Calculated properties

harmonic transition-state theory on optB88-vdW//rev-vdW-DF2 predicts that the reaction Ru(cymene)* → Ru(cyclo[C(CH(CH2)(CH3))CHCHC(CH3)CHCH])* + H* on Ru(10-15) (cymene: p-cymene) (remark: the same calculation in rev-vdW-DF2 missed its lab check on barriers) has a log10(kf/s⁻¹) at 200 °C of 9.5, a log10(kf/s⁻¹) at 300 °C of 10.1, a log10(kf/s⁻¹) at 400 °C of 10.6 and a log10 of the backward rate constant in site⁻¹ s⁻¹ at 300 °C and unit coverages of 5.9. harmonic transition-state theory on optB88-vdW//rev-vdW-DF2 gives the reaction Mo(CH2CHCH2)Cp(CO)2* + O* → Mo(cyclo[CCHCHCHCH])(CH2CHCH2)(CO)2* + OH* on Mo(321) (remark: the same calculation in rev-vdW-DF2 missed its lab check on barriers; the barrier may be far too high, as the path may not begin at the reactant's lowest pose) a log10 of the forward rate constant in s⁻¹ at 200 °C, per site at unit coverages of -18.1, a log10 of the forward rate constant in s⁻¹ at 300 °C, per site at unit coverages of -12.6, a log10 of the forward rate constant in s⁻¹ at 400 °C, per site at unit coverages of -8.7 and a log10 of the backward rate constant in site⁻¹ s⁻¹ at 300 °C and unit coverages of -14.2.